First-principles data

layered lithium niobite
functional: r2SCAN with the gap of HSE06, with independent particles
extinction coefficient k of the film at 365 nm: 0.77
film refractive index at 365 nm: 3.39

tetragonal BaMgSi (P4/nmm, No. 129)
functional: r2SCAN, with independent particles
extinction coefficient k of the film at 365 nm: 2.95
film refractive index at 365 nm: 2.78

Ta2W3Ge2Si8 (C2)
functional: r2SCAN+rVV10, with independent particles
extinction coefficient k of the film at 365 nm: 2.55
film refractive index at 365 nm: 3.95

perovskite-type YRh<sub>3</sub>B
functional: r2SCAN+rVV10, with independent particles
extinction coefficient k of the film at 365 nm: 2.54
film refractive index at 365 nm: 2.15

Ge2SbAs3 (Pbam)
functional: r2SCAN+rVV10 with the gap of HSE06, with independent particles
extinction coefficient k of the film at 365 nm: 2.42
film refractive index at 365 nm: 3.94

tetragonal CoSc<sub>2</sub>RhTe<sub>2</sub> (P-4m2, No. 115)
functional: r2SCAN with the gap of HSE06, with independent particles
extinction coefficient k of the film at 365 nm: 2.07
film refractive index at 365 nm: 3.39

hexagonal Zr<sub>7</sub>Ti<sub>2</sub>O<sub>9</sub> (P-62m, No. 189)
functional: r2SCAN+U, with independent particles
extinction coefficient k of the film at 365 nm: 2.63
film refractive index at 365 nm: 2.01

hexagonal ScNb<sub>3</sub>Se<sub>6</sub> (P6<sub>3</sub>22, No. 182)
functional: r2SCAN+rVV10 with the gap of HSE06, with independent particles
extinction coefficient k of the film at 365 nm: 1.52
film refractive index at 365 nm: 3.36